GGA-PBE gives a neutral As vacancy (V_As) in wurtzite AlAs (36-atom cell) (remark: doubtful) a net spin moment of the cell of 0.188 μB and a largest spin moment on one atom of 0.010 μB. PBE+U predicts that a N dopant on an O site (N_O) (site 1 of 4) in ordered Cd₀.₂₅Zn₀.₇₅O (P3m1) (25% N) (remark: doubtful) has a net spin moment of the cell of 0.323 μB and a largest spin moment on one atom of 0.174 μB. LDA gives a neutral Al vacancy (V_Al) (site 3 of 3) in ordered Ga₀.₅Al₀.₅As (P1) (24-atom cell) (remark: doubtful) a net spin moment of the cell of 0.000 μB and a largest spin moment on one atom of 0.000 μB. GGA-PBE predicts that a Se dopant on a Br site (Se_Br) in Sn₂RbAsBr₂ (P6̄m2) (1 in 8) (remark: doubtful) has a net spin moment of the cell of 0.321 μB and a largest spin moment on one atom of 0.021 μB. r²SCAN predicts that a Co dopant on a Ga site (Co_Ga) in rhombohedral GaF₃ (1 in 8) has a net spin moment of the cell of 4 μB and a largest spin moment on one atom of 3.123 μB. optB88-vdW predicts that a Zn dopant on a Li site (Zn_Li) in ferroelectric TaLiO₃ (R3c) (1 in 8) (remark: doubtful) has a net spin moment of the cell of 0.035 μB and a largest spin moment on one atom of 0.007 μB. r2SCAN+D3(BJ) predicts that a neutral K vacancy (V_K) (7-fold site) in K₂PO₃F (Pnma) (28-atom cell) has a net spin moment of the cell of 1 μB and a largest spin moment on one atom of 0.096 μB. GGA-PBE gives a neutral Br vacancy (V_Br) in BaClBr (P4/nmm) (24-atom cell) a net spin moment of the cell of 1 μB and a largest spin moment on one atom of 0.031 μB.